r2SCAN + T-matrix and Boltzmann transport gives Co on Al's site in zinc-blende AlAs (F-43m) (charge -1, 3 unpaired electrons, no free-carrier scattering, 1e20 defects/cm³) (remark: this method missed its lab check on dopants that give free carriers; the defect's scattering is probably a little low; leaves out scattering by the defect's spin or reorientation) a κ_L at 200 K of 87.1 W/m·K, a κ_L at 400 K of 46.6 W/m·K and a κ_L at 600 K of 31.3 W/m·K.